- RbScS2 (space group R-3m): PBEsol calculated direct band gap 2.446 eV
- monoclinic ordered Cd0.5Hg0.5S0.5Se0.5 (space group Cm), neutral S vacancy (V_S) (site 4 of 4), 32-atom cell, from the pure elements: PET-OMAD-S (machine-learned potential) ΔE_f 1.76 eV
- orthorhombic ordered TaW0.75Mo0.25 (space group Pmmm), neutral Ta vacancy (V_Ta) (next to 8 W), 32-atom cell: rev-vdW-DF2 (remark: doubtful: the average over energy may be far from the value at the Fermi level itself, and can even change the other way) electronic DOS in a window of about ±0.4 eV centered on the Fermi energy 0.814 states/eV per atom
- cubic Be3ZnTe4 (space group P-43m), Te-site S (S_Te), 1 in 32: OFR2 (remark: doubtful: it includes the strain energy of another functional's geometry) energy of substitution -0.80 eV
- monoclinic TiRe2S3Se3 (space group Cm): r2SCAN+rVV10 (remark: doubtful: it includes the strain energy of another functional's geometry) heat of formation -0.82 eV atom⁻¹
- tetragonal Ni3Fe (space group P4/nmm), (100) face, 3.7 Å film: BLYP electronic DOS in a window of about ±0.2 eV centered on the Fermi energy 1.439 states/eV per atom, spin polarisation near the Fermi level -76.89 %, largest atomic spin magnetic moment 2.920 μ_B
- WRh3Al2, (101) slab, about 11 Å thick ({301} on the underlying tetragonal axes), with Co for the outermost Al: PBEsol electronic DOS in a window of about ±0.2 eV centered on the Fermi energy 0.699 states/eV per atom, spin polarisation near the Fermi level -20.29 %, largest atomic spin magnetic moment 2.071 μ_B
- Hf3Zr2S2Se8 (space group Cm): MACE-MPA-0+D3(BJ) (machine-learned potential) volume 23.6 Å³ per atom
- tetragonal ordered PbS0.2Se0.8 (space group I4/m): HSE06 calculated direct band gap 0.817 eV, harmonic average of the effective mass of holes over crystal directions 0.136 m_0
- Au (space group Fm-3m), W substituting for Au, 1 in 27: r2SCAN a 4.120 Å, ⟨d⟩ from the doped site to its 12 NNs 2.872 Å, ΔV_atom/V_atom -0.231 %
- cubic ordered Sn0.75Ge0.25C (space group P-43m): MACE-MPA-0 (machine-learned potential) ΔE_mix vs. P-43m Sn3Ge5 and P-43m Sn3C5 -185.2 meV atom⁻¹
- orthorhombic Sc2Ag2Al (space group Cmmm), (110) face, 4.2 Å film: vdW-DF3-opt1 calculated bandgap energy 0.00 eV